Calculated properties

a-MgAl2O4, one Kr atom, guest stationary in the most stable position of one cell, its centre 2.31 Å from the nearest atom of the empty glass, nearest guest–host pair Kr–Mg at 2.60 Å by r²SCAN+rVV10 (remark: a learned potential made the glass; bonds of the glass change) -> net atomic charge on Kr (Bader) -0.02 e, maximum displacement d_max of any glass atom 0.46 Å, strain energy E_strain of the host glass 0.48 eV